Calculated properties

the aqueous reaction CH3C(O)OOH + H8Si4 (SMILES [SiH2]1[SiH2][SiH2][SiH2]1) → CH3COOH + H8OSi4 (SMILES O1[SiH2][SiH2][SiH2][SiH2]1) (un-ionized molecules at 1 M in pure water, without explicit solvation) was studied in ωB97M-V/C-PCM//B3LYP-D4 (remark: checked against only a few measurements), where its Gibbs free energy of reaction at 25 °C equals -521.6 kJ mol⁻¹.